Calculated properties

Calculations on the (10$\bar{1}$0) Mg$_{5}$Bi surface (R32, No. 155) (6.4 Å film) with DFT (PBEsol) (remark: doubtful) yield a density of electronic states g(E) within roughly 0.2 eV on either side of the Fermi level of 0.404 states/eV per atom.